Simulation summary

crystal  symmetry  case  functional  ΔH_f [eV per atom]  expt.
π-germanium monosulfide  -  -  r²SCAN+rVV10  -0.26  GeS (Pnma): formation enthalpy = -69 kJ/mol (298 K)
La₁₆Ni₇VO₂₄F₁₆  P1, no. 1  -  r²SCAN+U  -3.39  -
zirconium copper bismuth antimonide (Zr₆Cu₃Bi₂Sb₇)  P-4m2, no. 115  -  r2SCAN meta-GGA  -0.47  -
FeB-type LaSi  Pnma  -  r2SCAN meta-GGA  -0.80  formation enthalpy = -130 kJ/mol (298 K)
Sc7Ti22TaW3N33  P1  -  r2SCAN meta-GGA  -1.81  -
La₂₃MoO₂₄(O₂)₁₂  Pm, no. 6  -  r2SCAN meta-GGA  -3.04  -
sodium iron antimonide (NaFe₁₂Sb₆)  P-31m, no. 162  -  r2SCAN meta-GGA  0.00  -
KHf2S4  P21/m  -  r2SCAN meta-GGA  -1.83  -
Sr₃LaRu₂Ta₂O₁₂  P-1, no. 2  -  r2SCAN meta-GGA  -2.81  -
barium zinc iridium fluoride (Ba₇ZnIr₈F₄₈)  P1, no. 1  -  r2SCAN meta-GGA  -2.62  -
lithium strontium oxide (Li₂SrO₂)  P-3m1, no. 164  -  r²SCAN+rVV10  -2.35  -
Ta27C26O  Fm-3m  no spin  r2SCAN meta-GGA  -0.73  -